1. loss of N(CH3)2 from adsorbed Al(N(CH3)2)I2, giving AlI2* + N(CH3)2* on Al-terminated D023-ZrAl3(110): RPBE//rev-vdW-DF2 activation barrier from the adsorbed reactant 0.54 eV, energy of the transition state relative to the gas-phase reactant -0.97 eV
2. pristine Si0.5Ge0.5(100) with buckled dimers in a p(2×2) arrangement, F atom (in F5W; bonded to W, and to Si of the surface) of reacted WF6 (split into F5W (on Ge and Si) and F (on Si)), surface coverage 0.82 nm⁻²: HSE06 ΔSCF on r2SCAN+rVV10 geometries (remark: not checked against measurements; one random arrangement of the alloy; other products may be lower; less sure, as electrons probably drifted into a level that the hole pulls down) core-level F 1s binding-energy shift (relative to F bonded to W in gaseous WF6) -2.55 eV